{"compound": "Al(EtCp)(CH3) adsorbed on Al/Ru-terminated RuAl(110)", "method": "optB88-vdW//rev-vdW-DF2", "remark": "the same calculation in rev-vdW-DF2 missed its lab check; an adsorbate's ring lies on the surface, and has nearly left its metal; some starts fell apart, so it may be short-lived", "E_f [reference phases: Al(s), CH4(g), H2(g)] [eV]": 4.65}
{"compound": "cyclo-CCCH2CH2CH(O)CCHCH_ads at the Ir(100) surface", "method": "RPBE//rev-vdW-DF2", "remark": "the same calculation in rev-vdW-DF2 missed its lab check", "formation energy (gas-phase references: H2O, CH4, H2) [eV]": 10.35}
{"compound": "HCOO coadsorbed with acac on Ru(10-15) (acac preadsorbed at 1.8 nm⁻²)", "system": "1.69 nm² cell, acac: acetylacetonate", "method": "RPBE//rev-vdW-DF2", "remark": "the same calculation in rev-vdW-DF2 missed its lab check on clean surfaces", "formation energy (gas-phase references: H2O, CH4, H2) [eV]": 0.97}
{"compound": "CHCHCCHCHCHCCO adsorbed on Rh(100)", "method": "r2SCAN+rVV10//rev-vdW-DF2", "remark": "the same calculation in rev-vdW-DF2 missed its lab check", "formation energy (gas-phase references: CH4, H2O, H2) [eV]": 7.78}